(112̄0) Sc₂PBi surface [R3̄m], 3.8 Å film | BEEF-vdW | electron affinity 4.17 eV
ReSTe [P1̄], freestanding sheet, 1 layer | LDA | electron affinity 4.19 eV
(100) ordered In₀.₆Al₀.₄As₀.₂Sb₀.₈ surface [C2], 14.9 Å film | r²SCAN | electron affinity 4.00 eV
GaGe2Sb [I-42d], (110) surface, 4.2 Å film | LDA | electron affinity 4.57 eV
Ca2Cu2PAs [P-6m2], (11-20) surface, 4.1 Å film | r²SCAN | electron affinity 2.81 eV
(010) PbN₃Br surface [Pnma], 4.2 Å film | r²SCAN+rVV10 | electron affinity 3.18 eV
(010) CsTlTeSe₂ surface [C2/m], 10.7 Å film | PBEsol | electron affinity 3.12 eV
(110) Cs₂Ga₂As₂O surface [C2/m], 11.4 Å film | LDA | electron affinity 1.97 eV
bismuth(III) telluride [Pnma], freestanding sheet, 1 layer | rVV10 | electron affinity 4.36 eV [experiment: Bi2Te3 (R-3m): electron affinity = 5.2 eV]
Hf5S8Se2 [C2/m], sheet, 2 layers | HSE06+D3(BJ) | electron affinity 4.90 eV
(010) Ba₂BiSbO₆ surface [C2/m], 12.0 Å film | r²SCAN | electron affinity 3.16 eV
(010) ordered In₀.₆Al₀.₄P₀.₆Sb₀.₄ surface [Cm], 8.4 Å film | vdW-DF2 | electron affinity 4.19 eV
(112̄0) ordered Ba₀.₅Sr₀.₅Te surface [R3m], 7.0 Å film | HISS | electron affinity 2.08 eV
SnGeS3 [P21/c], sheet, 2 layers | r²SCAN+rVV10 | electron affinity 3.81 eV
(010) double perovskite Sr₂InReO₆ surface, 11.5 Å film | r²SCAN | electron affinity 3.91 eV
BaMgSi [Pnma], (010) surface, 7.1 Å film | r²SCAN | electron affinity 2.59 eV